{"formula": "a-InGaZnO (In:Ga:Zn = 10:1:1)", "case": "In atom (bonded to 6 O; to 5 O without the defect; 2.51 Å from the defect) at interstitial H (charge +1; as a hydroxyl; nearest metals In at 2.5 Å, In at 2.6 Å, In at 2.8 Å, In at 2.9 Å and In at 2.9 Å)", "xc": "r2SCAN meta-GGA", "remark": "such values missed their lab check, which had only other elements; a learned potential made the glass; the structure isn't a minimum in HSE06; includes a lasting rearrangement of the glass", "¹¹⁵In quadrupolar coupling constant C_Q [MHz]": -165, "quadrupolar asymmetry parameter η_Q": 0.82}
{"formula": "a-InGaZnO (In:Ga:Zn = 3:1:1)", "case": "In atom (bonded to 6 O; 3.74 Å from the defect) at an O vacancy holding one H (charge +1; as H on metal; the missing O was bonded to 2 In and 2 Zn; nearest metals Zn at 2.0 Å, In at 2.1 Å, In at 2.4 Å, Zn at 2.6 Å and Zn at 3.1 Å)", "xc": "LAK on r²SCAN geometries", "remark": "such values missed their lab check, which had only other elements; a learned potential made the glass", "¹¹⁵In quadrupolar coupling constant C_Q [MHz]": -279}
{"formula": "amorphous In-Zn oxide (In:Zn = 2:1)", "case": "In atom (bonded to 5 O; 2.24 Å from the defect) at an O vacancy holding one H (charge +1; as H on metal; the missing O was bonded to 3 In and 1 Zn; nearest metals Zn at 2.2 Å, In at 2.2 Å, In at 2.3 Å, In at 2.3 Å and Zn at 3.4 Å)", "xc": "LAK on r²SCAN geometries", "remark": "such values missed their lab check, which had only other elements; a learned potential made the glass", "¹¹⁵In quadrupolar coupling constant C_Q [MHz]": -146}
{"formula": "amorphous In-Zn oxide (In:Zn = 1:3)", "case": "In atom (bonded to 6 O; 3.37 Å from the defect) at interstitial H (charge -1; as H on metal; nearest metals Zn at 1.6 Å, Zn at 1.9 Å, In at 2.9 Å, Zn at 3.0 Å and Zn at 3.0 Å)", "xc": "HSE06 on r²SCAN geometries", "remark": "such values missed their lab check, which had only other elements; a learned potential made the glass; usually not the lowest form at this charge", "¹¹⁵In quadrupolar coupling constant C_Q [MHz]": 282}